When SnGeSi (C2/m) (ε_biax = -1.6% in the (100) plane) is calculated with DFT (PBEsol), the lowest zone-center optical phonon frequency (negative if imaginary) is 50.08 cm⁻¹.